First-principles data

MgZnSn2As4 (space group I-4), Li on Mg's site, in the growth that favours it most / r2SCAN+rVV10 with HSE06 band edges / formation energy (charge 0, Fermi level at VBM): 0.96 eV / formation energy (charge -1, Fermi level at VBM): 0.98 eV